First-principles data

At the r2SCAN meta-GGA level, BeZnSi2P4 [I-4, #82] shows an electrons per atom (filled shells, Zn 3d) of 10, a band centre from the valence band top (filled shells, Zn 3d) of -6.71 eV, an electrons per atom (filled shells, Si 3p) of 2.4, an electrons per atom (filled shells, P 3p) of 3.9 and a band centre from the valence band top (filled shells, P 3p) of -3.17 eV.
At the r2SCAN meta-GGA level, NdPd2Ge2 [I4/mmm] shows an electrons per atom (filled shells, Ge 4p) of 2.9 and a band centre from the Fermi level (filled shells, Ge 4p) of -3.28 eV.